Simulation summary

compound  symmetry  theory  result
Ga7AlP8  F-43m, No. 216  r²SCAN  mean linear thermal expansion (1000 K) 6.2 ppm/K; mean linear thermal expansion (1300 K) 6.3 ppm/K
YCo12B6  R-3m, No. 166  r²SCAN  mean linear thermal expansion (1000 K) 11.4 ppm/K; mean linear thermal expansion (1300 K) 11.6 ppm/K
HfZrO4  P-1, No. 2  r²SCAN  mean linear thermal expansion (100 K) 2.2 ppm/K; mean linear thermal expansion (200 K) 4.6 ppm/K; mean linear thermal expansion (300 K) 5.9 ppm/K; mean linear thermal expansion (400 K) 6.6 ppm/K; mean linear thermal expansion (500 K) 7.0 ppm/K; mean linear thermal expansion (700 K) 7.4 ppm/K
murdochite-type Mg6MnO8  -  r2SCAN+U  mean linear thermal expansion (100 K) 1.9 ppm/K; mean linear thermal expansion (200 K) 6.8 ppm/K; mean linear thermal expansion (300 K) 9.4 ppm/K; mean linear thermal expansion (400 K) 10.7 ppm/K; mean linear thermal expansion (500 K) 11.4 ppm/K; mean linear thermal expansion (700 K) 12.1 ppm/K
AlF3  Cmcm  r²SCAN  mean linear thermal expansion (1000 K) 14.6 ppm/K
MnNiSi  Pnma  r²SCAN  mean linear thermal expansion (100 K) 5.7 ppm/K; mean linear thermal expansion (200 K) 10.1 ppm/K; mean linear thermal expansion (300 K) 11.8 ppm/K; mean linear thermal expansion (400 K) 12.5 ppm/K; mean linear thermal expansion (500 K) 12.9 ppm/K; mean linear thermal expansion (700 K) 13.4 ppm/K
TaW  Fd-3m, No. 227  r²SCAN  mean linear thermal expansion (100 K) 3.9 ppm/K; mean linear thermal expansion (200 K) 5.2 ppm/K; mean linear thermal expansion (300 K) 5.5 ppm/K; mean linear thermal expansion (400 K) 5.6 ppm/K; mean linear thermal expansion (500 K) 5.7 ppm/K; mean linear thermal expansion (700 K) 5.8 ppm/K
Ti8ON7  Fm-3m  r²SCAN  mean linear thermal expansion (1000 K) 8.6 ppm/K; mean linear thermal expansion (1300 K) 8.8 ppm/K